With TPSS, we obtain for LaLuAl2O6 [I-42m, No. 121] a calculated band-gap energy of 3.91 eV. Calculations on carborundum (SiC) [P-6m2, No. 187] with DFT (LDA) yield a N(E) within ~0.2 eV of EF of 0.284 states/eV per atom, a Fermi-surface average of vF of 10.77 10⁵ m/s and a total energy with respect to the Pmma structure of 823.0 meV per atom.